DFT results

## tetragonal Mg₂Ga₄Al (I4/mmm)
r2SCAN results
formation enthalpy: -0.11 eV atom⁻¹

## La5Rh (C2/m)
r2SCAN results
formation enthalpy: -0.26 eV atom⁻¹

## AgCuSe (Cm)
r²SCAN+rVV10 results
formation enthalpy: -0.08 eV atom⁻¹

## CuMg2WO6 (P21/c)
r²SCAN+U results
formation enthalpy: -2.25 eV atom⁻¹

## orthorhombic Mo₂RhIr (Pmm2)
r2SCAN results
formation enthalpy: -0.27 eV atom⁻¹

## monoclinic La₆SbAs₅ (C2/m)
r²SCAN+rVV10 results
formation enthalpy: -1.77 eV atom⁻¹

## orthorhombic Y₂Cu₅Zn₅ (Pmmm)
r2SCAN results
formation enthalpy: -0.32 eV atom⁻¹

## LuSb2O4I (P4/mmm)
r2SCAN results
formation enthalpy: -2.03 eV atom⁻¹

## orthorhombic CuAlF₅ (Immm)
r2SCAN results
formation enthalpy: -2.95 eV atom⁻¹

## tetragonal CuGa₂ (I4/mcm)
r2SCAN results
formation enthalpy: -0.03 eV atom⁻¹

## cubic Li₆NiH₈ (Fm3̄m)
r2SCAN results
formation enthalpy: -0.39 eV atom⁻¹

## tetragonal Li₂PtP₂ (P4/mbm)
r2SCAN results
formation enthalpy: -0.80 eV atom⁻¹

## Na2YPuO6 (R3)
r²SCAN+U results
formation enthalpy: -2.66 eV atom⁻¹

## orthorhombic Ti₅Co₂Zn₄ (Pbam)
r2SCAN results
formation enthalpy: -0.31 eV atom⁻¹

## hexagonal CaZnSi (P6₃/mmc)
r2SCAN results
formation enthalpy: -0.51 eV atom⁻¹

## orthorhombic NbV₂Sn (Ama2)
r2SCAN results
formation enthalpy: -0.13 eV atom⁻¹